First-principles data

r²SCAN+rVV10 gives Cs2TeBr6 (P-3m1) a formation energy from the elements of -1.23 eV/atom. G₀W₀@r²SCAN, before the exciton gives Sr12(O2)13 (P-1) a theoretical QP gap Eg (G₀W₀, no e–h interaction) of 1.89 eV. r2SCAN meta-GGA gives CsErO(OH)2 (Cmc21) (remark: 4f moments left out) a magnetic moment per atom of 0.00 Bohr magnetons per atom. HSE06 hybrid DFT predicts that CaTiF6 (Fm-3m) has a theoretical band gap Eg of 7.13 eV. r2SCAN meta-GGA gives LaRhTe (F-43m) a ρ_calc of 8.01 g/cm3 and a cohesive energy of 5.15 eV/atom. DFT (PBE) predicts that EuSn3 (Pm-3m) has a formation energy from the elements of -0.51 eV/atom. Experiment gives it a formation enthalpy of -50.48 kcal/mol (AuCu3 type). DFT (PBEsol) predicts that Tl2AgBSe4 (Pc) has a ρ_calc of 7.15 g/cm3. r²SCAN+rVV10 gives K2Tl2Al3F13 (P2/m) a ρ_calc of 4.51 g/cm3, a ΔE vs. competing phases of 33 meV atom⁻¹ and a cohesive energy of 4.84 eV/atom. r2SCAN meta-GGA gives cubic K3Bi (Fm-3m) a formation energy from the elements of -0.50 eV/atom. In the lab, K3Bi (P63/mmc) shows a formation enthalpy of -226.4 kJ/mol, or -0.5866 eV/atom. r2SCAN meta-GGA gives RbTlF2 (R-3m) an average volume per atom of 22.0 Å³/atom. r²SCAN+rVV10 gives Cs2CdTcCl6 (Fm-3m) an average volume per atom of 28.6 Å³/atom. r2SCAN meta-GGA predicts that CuMg9O10 (C2/m) has a maximum atomic magnetic moment μ_max of 0.68 Bohr magnetons, a μ_0M_s of 0.00 T and an energy by which FM order is favored over the best competing order of -2 meV per magnetic atom. r2SCAN meta-GGA gives Ba3FeRhO7 (I4mm) an average volume per atom of 14.0 Å³/atom. r²SCAN+rVV10 gives MgFe(OH)4 (P-3m1) a theoretical band gap Eg of 1.08 eV. the RPA on formation and cohesion (on PBEsol's orbitals) predicts that CsClO3 (R3m) has a random-phase-approximation (RPA) formation energy of -0.75 eV/atom and an E_coh (RPA) of 2.53 eV/atom. In the lab, CsClO3 (R3m) shows a formation enthalpy of -411.7 kJ/mol (298.15 K). DFT (PBE) gives CaBe2As2 (P-3m1) a formation energy from the elements of -0.62 eV/atom.